First-principles data

Compound  Space group  Method  Wavelength of the dip in R(λ) [nm]  Reflectance R(λ_dip) [%]
PtZr6Br15  Im-3m, no. 229  r2SCAN+rVV10  590  17
Mg4NbPd5  P4/mmm  r2SCAN  700  64
HfPd6Cu  P4/mmm  r2SCAN  690  47
Mg3Ag4  I4/mmm, no. 139  r2SCAN  610  72
ZrPdAuZn  F-43m  r2SCAN  420  34
VFeRu2  Fm-3m, no. 225  r2SCAN  430  63
Sr2Pt4CuAs3  P-4m2  r2SCAN  700  44
IrPt2Sn4  R-3m, no. 166  r2SCAN  580  47
BaPtAgSb2  P4/nmm, no. 129  r2SCAN+rVV10  590  32
Au2InSb  R-3m, no. 166  r2SCAN  480  78
CuZn3  Cmcm, no. 63  r2SCAN  660  41
Ca2Mg3Pt2In  Cm, no. 8  r2SCAN  420  45
B19 MoIr  Pmma, no. 51  r2SCAN  670  53
Y6PdTe5  C2/m, no. 12  r2SCAN+rVV10  520  22
V3PtC  Pm-3m  r2SCAN  510  50
Cs2BaOs3O12  R-3m  r2SCAN  660  12
CaY2CuAu2In3  Amm2  r2SCAN  490  47
La2Pt2Au3  C2/m, no. 12  r2SCAN  570  43
ScNbAl2  P4/mmm, no. 123  r2SCAN  490  45
YPt6B2  P6/mmm, no. 191  r2SCAN  610  49
Ba4PI2Br  P2/m, no. 10  r2SCAN+rVV10  650  3
La4SiBiTe2  P2/m, no. 10  r2SCAN+rVV10  620  31
La4InGa3  R-3m  r2SCAN  650  58
Mn2Co2Ni2InAl  P-4m2, no. 115  r2SCAN  460  39